| Formula | Space group | System | Theory | Remark | Result |
|---|---|---|---|---|---|
| PbCoF4 | C2/m | - | optPBE-vdW | - | maximum local spin moment 2.673 μ_B |
| CrAlF6 | Fm-3m | on the lattice of MoAlF6 | r²SCAN | - | maximum local spin moment 2.854 μ_B |
| potassium sodium manganese chloride (KNaMnCl$_6$) | C2 | spiral magnetic structure, 120° turn angle | GGA-PBEsol | - | maximum local spin moment 2.671 μ_B; ΔE vs. the calculation with initially parallel spins -0.177 meV per Mn atom |
| barium strontium cobalt oxide (BaSrCo$_4$O$_8$) | P$\bar{3}$1m | using the BaSrFe$_4$O$_8$ cell parameters | HSE | - | maximum local spin moment 3.084 μ_B |
| CaCoS$_2$O$_8$ | C2/m | +1% [100] uniaxial strain, lateral dimensions fixed | HSE | - | maximum local spin moment 2.772 μ_B; strain energy per atom 0.143 meV atom⁻¹; uniaxial tensile stress (negative in compression) 0.930 GPa |
| ruthenium silver fluoride (RuAgF$_6$) | P$\bar{3}$1c | - | GGA-PBEsol | - | maximum local spin moment 1.664 μ_B |
| KRbNaHoF$_6$ | F$\bar{4}$3m | - | HSE | - | maximum local spin moment 3.927 μ_B |
| sodium neodymium oxide (NaNdO$_2$) | R$\bar{3}$m | P = 3 GPa | optPBE-vdW | doubtful: the cells may be in different spin or electronic states, so their differences needn't come from the stated change | maximum local spin moment 2.836 μ_B |